| compound | space group | method | result |
|---|---|---|---|
| TiCo6SiGe5 | P6mm, hexagonal | MS2 | density of electronic states g(E) within roughly 0.4 eV on either side of the Fermi level 0.486 states/eV per atom; near-EF spin polarization -5.04 %; maximum site-projected spin moment 0.451 Bohr magnetons |
| Sn2Zn2C3 | R3m, rhombohedral | revTPSS | density of electronic states g(E) within roughly 0.2 eV on either side of the Fermi level 0.143 states/eV per atom |